Crystal, Case, Functional, Remark, Result
"W(NtBu)2(NMe2)2 adsorbed on Si(100)-(2×1), with one H on each dimer atom", "adsorbed without dissociation, 0.42/nm²", ωB97M-V//r2SCAN+rVV10, not checked against measurements, adsorption energy (negative if bound) -0.85 eV
MoOCl4/anatase TiO2(101) adsorption system with a bare substrate, "adsorbed without dissociation, 0.86/nm²", RPA+rSE@PBEsol//r2SCAN+rVV10, "not checked against measurements; partly dissociated, with a bond stretched by over 18%; at best metastable, as a reacted form is lower in r2SCAN+rVV10", adsorption energy (negative if bound) -2.12 eV
GeH4 adsorption on the bare alpha-quartz SiO2(0001) slab capped by siloxane bridges, "adsorbed without dissociation, 0.70/nm²", RPBE-D3//r2SCAN+rVV10, not checked against measurements, adsorption energy (negative if bound) -0.20 eV
CH3OH on the (110) surface of molybdenum precovered with 7.1 fluorine atoms per nm², supercell area of 1.12 nm², rev-vdW-DF2, this method missed its lab check on clean surfaces, adsorption energy (negative if bound) -0.93 eV; change in adsorption energy from the clean surface (positive if weaker) -0.09 eV